[r2SCAN+rVV10] AlAcBaS4 in P21/m: electron mass (at 6° from c) = 0.52 m_e, electron mass (along b) = 0.75 m_e, electron mass (at 6° from the normal to the bc plane) = 0.96 m_e
[DFT-r2SCAN] CeRhAl4Si2 in P4/mmm: field gradient Vzz (Si) = 0.24 ×10²¹ V/m², field gradient's asymmetry (Si) = 0.88